Simulation summary

HSE06 gives a pair made of O-site Cl and Ga-site Ca in beta-Ga<sub>2</sub>O<sub>3</sub> (charge +1, spin 1/2, on the O site with 3 Ga at a mean 1.91 Å and the Ga site with 6 O at a mean 2.00 Å, about C1 symmetry, nucleus: Cl with 2 Ga at 2.24 to 2.41 Å and 1 Ca at 2.55 Å, part of the defect, 3.39 Å from the atom with the most spin) (remark: the isotropic part lacks core polarization; in a test radical the isotropic part was over 25% off the all-electron value) a chlorine-35 hyperfine interaction principal value closest to zero of 0.05 MHz, an intermediate-magnitude principal value of the ³⁵Cl hyperfine tensor of -0.57 MHz and a chlorine-35 hyperfine interaction principal value of greatest magnitude of -0.61 MHz. HSE06 gives a pair made of Si-site Sc and C-site Cl in 4H-CSi (4H polytype, charge -1, spin 1/2, on the hexagonal site of C and the quasi-cubic site of Si, about C1 symmetry, nucleus: Cl with 2 Si at 2.14 to 2.38 Å and 1 Sc at 2.33 Å, part of the defect, 2.38 Å from the atom with the most spin) (remark: the isotropic part lacks core polarization; in a test radical the isotropic part was over 25% off the all-electron value) a chlorine-35 hyperfine interaction principal value closest to zero of 42.4 MHz, an intermediate-magnitude principal value of the ³⁵Cl hyperfine tensor of 44.3 MHz and a chlorine-35 hyperfine interaction principal value of greatest magnitude of 51.0 MHz.